DFT results

At the HSE06 level, a nearest-neighbor Sn(C)–Mg(C) pair in diamond (C) (charge +1, spin 1/2, about Cs symmetry, nucleus: C with 4 C at 1.52 to 1.55 Å, 4.76 Å from the atom with the most spin, mean of 2 alike) shows a carbon-13 contact hyperfine coupling of 6.25 MHz, a ¹³C anisotropic hyperfine parameter b (A∥ = a + 2b) of 1.82 MHz, a Voronoi atomic spin population ρ of 0.012 electrons, a PAW-sphere s spin population of the atom of 0.001 electrons and a local p-channel spin population (PAW-sphere projection) of 0.009 electrons. At the HSE06 level, a nearest-neighbor Ge(Si)–Al(Si) pair in 4H-SiC (4H polytype, charge 0, spin 1/2, on the hexagonal site of Si and the hexagonal site of Si, about C1 symmetry, nucleus: C with 3 Si at 1.85 to 1.87 Å and 1 Al at 2.01 Å, with the most spin) (remark: probably depends on the cell's size) shows a carbon-13 contact hyperfine coupling of 15.4 MHz, a ¹³C anisotropic hyperfine parameter b (A∥ = a + 2b) of 18.1 MHz, a Voronoi atomic spin population ρ of 0.174 electrons, a PAW-sphere s spin population of the atom of 0.005 electrons and a local p-channel spin population (PAW-sphere projection) of 0.102 electrons.